DFT results

Calculations on the reaction HCOOH* → HCOO* + H* on Ru(0001) precovered with 4.9 C2H5 per nm² (1.02 nm² cell) with RPBE//rev-vdW-DF2 (remark: the layer has a lower arrangement that the search missed; the search may have missed a lower arrangement of the layer; any barrier to entering the layer is left out) yield a transition-state energy relative to the gas-phase reactant of 0.85 eV.